crystal; symmetry; theory; bulk modulus B [GPa]
CsKLuInCl₆; No. 146; PBEsol; 17